{"formula": "transition state in the aqueous cleavage of the Si-H bond of Si(SiH3)3-H (a cluster model of silicon) by HF with H3O⁺", "case": "3 further explicit waters, etchant at 1 mol/L, its parts already together, direct path with no adduct; at this point: Si-F forms, Si-H breaks and 3 H transfers", "xc": "ωB97M-V/SMD//B3LYP-D4", "Si-H Wiberg bond order (bond to the leaving group)": 0.42, "intrinsic atomic orbital charge on the central Si [e]": 0.33, "intrinsic atomic orbital charge on the leaving H [e]": -0.26, "Si-F Wiberg bond order (forming bond)": 0.34}
{"formula": "second transition state in the aqueous oxidation of the Si-H bond of Si(SiH3)(NH2)(OH)-H (a cluster model of silicon with nitrogen) by HO2⁻", "case": "3 further explicit waters, etchant at 1 mol/L, multistep oxidation; at this point: H-O forms, Si-H breaks, O-O breaks and H transfer", "xc": "ωB97M-V/SMD//B3LYP-D4", "remark": "probably too high, as this functional overestimates saddles with a long O-O bond", "Si-H Wiberg bond order (bond to the leaving group)": 0.52, "intrinsic atomic orbital charge on the central Si [e]": 1.29, "intrinsic atomic orbital charge on the leaving H [e]": -0.20}
{"formula": "first transition state in the aqueous cleavage of the Si-H bond of SiH2(GeH3)-H (a cluster model of SiGe) by OH⁻", "case": "3 further explicit waters, etchant at 1 mol/L, associative path; at this point: Si-O forms", "xc": "ωB97M-V/SMD//B3LYP-D4", "Si-H Wiberg bond order (bond to the leaving group)": 0.95, "intrinsic atomic orbital charge on the central Si [e]": 0.48, "intrinsic atomic orbital charge on the leaving H [e]": -0.15, "Si-O Wiberg bond order (forming bond)": 0.14}
{"formula": "the second transition state in the aqueous cleavage of the Si-H bond of SiHF2-H by water", "case": "3 further explicit waters, in pure water, associative path; at this point: Si-H breaks and H transfer", "xc": "ωB97M-V/SMD//B3LYP-D4", "Si-H Wiberg bond order (bond to the leaving group)": 0.39, "intrinsic atomic orbital charge on the central Si [e]": 1.63, "intrinsic atomic orbital charge on the leaving H [e]": -0.28}
{"formula": "first transition state in the aqueous cleavage of the Si-H bond of Si(OSiH3)3-H (a cluster model of silicon's native oxide) by H3PO4", "case": "3 further explicit waters, etchant at 1 mol/L, associative path; at this point: Si-O forms and H transfer", "xc": "ωB97M-V/SMD//B3LYP-D4", "Si-H Wiberg bond order (bond to the leaving group)": 0.83, "intrinsic atomic orbital charge on the central Si [e]": 1.61, "intrinsic atomic orbital charge on the leaving H [e]": -0.21, "Si-O Wiberg bond order (forming bond)": 0.37}
{"formula": "the first intermediate in the aqueous cleavage of the Si-H bond of Si(SiH3)(PH2)(OH)-H (a cluster model of silicon with phosphorus) by OH⁻", "case": "3 further explicit waters, etchant at 1 mol/L, associative path; at this point: adduct", "xc": "ωB97M-V/SMD//B3LYP-D4", "Si-H Wiberg bond order (bond to the leaving group)": 0.85, "intrinsic atomic orbital charge on the central Si [e]": 1.01, "intrinsic atomic orbital charge on the leaving H [e]": -0.21}
{"formula": "intermediate in the aqueous cleavage of the Si-H bond of SiF3-H by OH⁻", "case": "3 further explicit waters, etchant at 1 mol/L, associative path; at this point: adduct", "xc": "ωB97M-V/SMD//B3LYP-D4", "Si-H Wiberg bond order (bond to the leaving group)": 0.81, "intrinsic atomic orbital charge on the central Si [e]": 1.76, "intrinsic atomic orbital charge on the leaving H [e]": -0.27, "Si-O Wiberg bond order (new bond)": 0.71}
{"formula": "the first transition state in the aqueous oxidation of the Si-H bond of Si(GeH3)2(SiH3)-H (a cluster model of SiGe) by HO2⁻", "case": "3 further explicit waters, etchant at 1 mol/L, multistep oxidation; at this point: Si-O forms", "xc": "ωB97M-V/SMD//B3LYP-D4", "Si-H Wiberg bond order (bond to the leaving group)": 0.84, "intrinsic atomic orbital charge on the central Si [e]": 0.20, "intrinsic atomic orbital charge on the leaving H [e]": -0.21, "Si-O Wiberg bond order (forming bond)": 0.16}
{"formula": "the first transition state in the aqueous cleavage of the Si-H bond of Si(SiH3)3-H (a cluster model of silicon) by NH3", "case": "3 further explicit waters, etchant at 1 mol/L, direct path with no adduct; at this point: Si-N forms and Si-H breaks", "xc": "ωB97M-V/SMD//B3LYP-D4", "Si-H Wiberg bond order (bond to the leaving group)": 0.06, "intrinsic atomic orbital charge on the central Si [e]": 0.32, "intrinsic atomic orbital charge on the leaving H [e]": -0.50, "Si-N Wiberg bond order (forming bond)": 0.67}
{"formula": "the intermediate in the aqueous cleavage of the Si-H bond of SiH(SiH3)2-H (a cluster model of silicon) by HF2⁻", "case": "no further explicit waters, etchant at 1 mol/L, associative path; at this point: adduct", "xc": "ωB97M-V/SMD//B3LYP-D4", "Si-H Wiberg bond order (bond to the leaving group)": 0.53, "intrinsic atomic orbital charge on the central Si [e]": 0.56, "intrinsic atomic orbital charge on the leaving H [e]": -0.31, "Si-F Wiberg bond order (new bond)": 0.38}
{"formula": "second transition state in the aqueous oxidation of the Si-H bond of Si(SiH3)(OH)2-H (a cluster model of silicon) by HO2⁻", "case": "3 further explicit waters, etchant at 1 mol/L, multistep oxidation; at this point: H-O forms, Si-H breaks, O-O breaks and H transfer", "xc": "ωB97M-V/SMD//B3LYP-D4", "Si-H Wiberg bond order (bond to the leaving group)": 0.53, "intrinsic atomic orbital charge on the central Si [e]": 1.34, "intrinsic atomic orbital charge on the leaving H [e]": -0.21}
{"formula": "second transition state in the aqueous oxidation of the Si-H bond of Si(SiH3)3-H (a cluster model of silicon) by H2O2 with F⁻", "case": "3 further explicit waters, etchant at 1 mol/L, its parts already together, multistep oxidation; at this point: H-O forms, Si-H breaks, O-O breaks and H transfer", "xc": "ωB97M-V/SMD//B3LYP-D4", "Si-H Wiberg bond order (bond to the leaving group)": 0.55, "intrinsic atomic orbital charge on the central Si [e]": 0.38, "intrinsic atomic orbital charge on the leaving H [e]": -0.21}
{"formula": "second transition state in the aqueous cleavage of the Si-H bond of Si(GeH3)2F-H (a cluster model of SiGe) by water", "case": "3 further explicit waters, in pure water, associative path; at this point: Si-H breaks and H transfer", "xc": "ωB97M-V/SMD//B3LYP-D4", "Si-H Wiberg bond order (bond to the leaving group)": 0.37, "intrinsic atomic orbital charge on the central Si [e]": 1.06, "intrinsic atomic orbital charge on the leaving H [e]": -0.28}
{"formula": "the transition state in the aqueous cleavage of the Si-H bond of Si-H at a corner of a ten-atom cage cut from silicon and capped with H, as on a (111) face (a cluster model of silicon) by HF", "case": "3 further explicit waters, etchant at 1 mol/L, direct path with no adduct; at this point: Si-F forms, Si-H breaks and 3 H transfers", "xc": "ωB97M-V/SMD//B3LYP-D4", "Si-H Wiberg bond order (bond to the leaving group)": 0.37, "intrinsic atomic orbital charge on the central Si [e]": 0.54, "intrinsic atomic orbital charge on the leaving H [e]": -0.27, "Si-F Wiberg bond order (forming bond)": 0.50}
{"formula": "second transition state in the aqueous cleavage of the Si-H bond of SiH(SiH3)2-H (a cluster model of silicon) by OH⁻", "case": "6 further explicit waters, etchant at 1 mol/L, associative path; at this point: Si-H breaks and H transfer", "xc": "ωB97M-V/SMD//B3LYP-D4", "Si-H Wiberg bond order (bond to the leaving group)": 0.19, "intrinsic atomic orbital charge on the central Si [e]": 0.60, "intrinsic atomic orbital charge on the leaving H [e]": -0.29}
{"formula": "first intermediate in the aqueous cleavage of the Si-H bond of Si(GeH3)F2-H (a cluster model of SiGe) by F⁻", "case": "3 further explicit waters, etchant at 1 mol/L, associative path; at this point: adduct", "xc": "ωB97M-V/SMD//B3LYP-D4", "Si-H Wiberg bond order (bond to the leaving group)": 0.86, "intrinsic atomic orbital charge on the central Si [e]": 1.40, "intrinsic atomic orbital charge on the leaving H [e]": -0.22}